Simulation summary

Q: What does GGA-PBEsol give for Ba2ClF3 (space group Pn-3m) (remark: doubtful: the cell and its end members may not have kept one structure)?
A: The alloy formation enthalpy from the Fm-3m parent compounds BaF2 and BaCl2 is 178.0 meV/atom.